Calculations on gaseous LuOF⁻ (doublet, anion of: fluorooxolutetium) with ωB97X-D3(BJ) yield a lutetium–oxygen distance of 1.848 angstrom, a lutetium–fluorine distance of 2.051 angstrom and a F–Lu–O valence angle of 116 deg.
With ωB97X-D3(BJ), we obtain for the product complex (PC) for the ligand exchange SiH2I2(g) + Al(CH3)3(g) → SiH2ICH3(g) + Al(CH3)2I(g) (spin multiplicity 1) an aluminum–iodine distance for the bond that the reaction forms of 2.52 angstrom and a Mayer bond index of the Al-I bond that the reaction creates of 0.98.